At the MACE-MPA-0 (machine-learned potential) level, CoCrFe$_{2}$ (space group I-4m2, no. 119) shows a lowest optical phonon frequency at Γ (imaginary shown as negative) of 113.2 cm⁻¹.
According to PBEsol, LuBiO4 (space group P21/c) (+1% uniaxial strain along [001]) has an elastic strain energy of 0.746 meV atom⁻¹ and a σ (uniaxial, tension positive) of 1.844 GPa.